First-principles data

Calculations on cubic LiRh [Pm3̄m] with DFT-r2SCAN yield a density of 7.57 g cm⁻³, a cohesion energy of 3.43 eV per atom and a density of states at the Fermi level of 0.889 per eV per atom.